Computed values

Hg3Te2Cl2 in I2_13
functional: r2SCAN+rVV10
bulk modulus: 25 GPa

Cu2Pd3Sc2 in C2/m
functional: r²SCAN
elastic constant (C44): 71.2 GPa
elastic constant (C55): 45.7 GPa
elastic constant (C66): 62.9 GPa
elastic constant (C15): -20.1 GPa
elastic constant (C25): -6.0 GPa
elastic constant (C35): 23.7 GPa

AgPS2 in R-3
functional: r²SCAN
energy above hull: 68 meV/atom
cohesive energy: 3.22 eV/atom
density: 3.95 g/cm³

PtCo4Ti5 in P4/mmm
functional: r²SCAN
shear modulus: 66.4 GPa
Young's modulus: 176 GPa
Poisson ratio: 0.32
density: 8.05 g/cm³
hydrostatic bulk modulus: 166 GPa
universal anisotropy index: 0.55

Ga3CuMg2 in Pmm2
functional: r²SCAN
states at the Fermi level: 0.29 per eV per atom

V3FePt12 in P4/mmm
functional: r²SCAN
mean Bader basin volume (V): 9.2 Å³
mean Bader basin volume (Fe): 9.6 Å³
mean Bader basin volume (Pt): 16.6 Å³

Fe2B7 in Pbam
functional: r²SCAN
interband ε2 (3 eV): 12
interband ε2 (5 eV): 9.9

VRb2PoSe2 in C2/m
functional: r2SCAN+rVV10
energy above hull: 63 meV/atom
cohesive energy: 3.45 eV/atom
density: 4.55 g/cm³
formation energy with spin-orbit coupling: -1.019 eV/atom

Sn2Ni2TiSc in R3m
functional: r²SCAN
plasma frequency: 2.60 eV
rms Fermi velocity: 2.95 ×10⁵ m/s
resistivity times mean free path: 22.6 ×10⁻¹⁶ Ω m²
lowest plasma frequency: 2.15 eV
highest plasma frequency: 2.79 eV
resistivity times mean free path along best axis: 19.3 ×10⁻¹⁶ Ω m²

AuGeSb2 in I-42d
functional: r2SCAN+rVV10
states at the Fermi level per eV per atom of its element (Au 5d): 0.20
states at the Fermi level per eV per atom of its element (Ge 4s): 0.028
states at the Fermi level per eV per atom of its element (Ge 4p): 0.17
states at the Fermi level per eV per atom of its element (Sb 5s): 0.032
states at the Fermi level per eV per atom of its element (Sb 5p): 0.56

GaAu12Mg3 in P4/mmm
functional: r²SCAN
mean interband ε2 from 800 to 2500 nm: 23

NiCo8Fe2 in C2/m
functional: r²SCAN
plasma frequency: 6.45 eV
rms Fermi velocity: 5.26 ×10⁵ m/s
resistivity times mean free path: 9.02 ×10⁻¹⁶ Ω m²
lowest plasma frequency: 6.11 eV
highest plasma frequency: 7.03 eV
resistivity times mean free path along best axis: 6.68 ×10⁻¹⁶ Ω m²

Co2Tl3LiCl8 in P-3m1
functional: r2SCAN+U+rVV10
largest spin moment within a sphere: 2.56 μB

RuTaY2Si2 in P-4m2
functional: r²SCAN
nearest neighbours (Ru–Si): 2.60 Å
nearest neighbours (Ta–Si): 2.60 Å
nearest neighbours (Y–Si): 2.94 Å

Sc2Ru5SnB2 in P4/mbm
functional: r²SCAN
reflectance (450 nm): 45 %
reflectance (550 nm): 39 %
reflectance (633 nm): 39 %
reflectance (650 nm): 40 %

SnCdGeBr6 in P-31c
functional: r2SCAN+rVV10
energy of formation: -0.77 eV per atom